First-principles data

## CuZnBi, bismuth-site tin in a sheet, sublattice concentration 1/8
r²SCAN results
remark: doubtful
mean density of states in a window of roughly ±0.4 eV centred on E_F: 0.253 states/eV per atom

## Cs2FeF6 [P-3m1], (11-20) surface, 12.2 Å film
GGA-PBEsol results
EA: 5.41 eV

## Cs2Rb2HgBi2 [R-3m]
r²SCAN results
length of lattice vector a: 6.436 Å
c lattice constant: 32.37 Å

## In2AlGa3Te5Se [Cm]
MS-B86bl results
effective mass of electrons: 0.22 m₀

## Au2In2BiSb [P-4m2]
r2SCAN+rVV10 results
remark: doubtful: it includes the strain energy of another functional's geometry
heat of formation: -0.09 eV per atom

## W3MoC2 [P2/m], neutral H interstitial, 36-atom cell
DFT-LDA results
mean density of states in a window of roughly ±0.4 eV centred on E_F: 0.508 states/eV per atom

## SrPdSi3 [I4mm], silicon-site arsenic (5-fold site), sublattice concentration 1/27
r2SCAN+SOC results
mean density of states in a window of roughly ±0.4 eV centred on E_F: 0.309 states/eV per atom

## SrN6 [Fddd], neutral nitrogen vacancy defect (2-fold site), 56-atom cell, N-rich growth conditions
GGA-PBEsol results
defect formation energy: 0.92 eV

## Ca3Sn [P6_3/mmc]
r²SCAN results
heat of formation: -0.53 eV per atom

## Ti3V2N4 [C2/m], (001) surface, 12.4 Å film
PET-OMAD-S (machine-learned potential) results
surface energy γ: 2.23 J m-2

## HfVBr6 [P-31m], neutral hafnium self-interstitial, 24 atoms/cell
MS0 results
total spin magnetic moment of the cell: 9.002 Bohr magnetons
highest spin moment of any atom: 2.479 Bohr magnetons

## MgCdSeTe(010) surface [Cc], d_slab = 8.8 Å
HSE results
surface energy γ: 0.31 J m-2